Within r2SCAN+rVV10, ZrAg3NaTe4 (P-43m) is found to have a heat of formation of -0.6 eV/atom. titanium orthosilicate (F-43m) was studied in LDA (remark: without LO-TO splitting), where its highest phonon wavenumber at q = 0 (without LO–TO splitting) equals 1092 cm⁻¹. Within PET-OMat-S (machine-learned potential), AlPt5Ge (P4/mmm) is found to have an incompressibility of 193 GPa. Within r²SCAN, CuBaAs2 (Cmcm) (remark: without LO-TO splitting) is found to have a highest phonon wavenumber at q = 0 (without LO–TO splitting) of 193 cm⁻¹.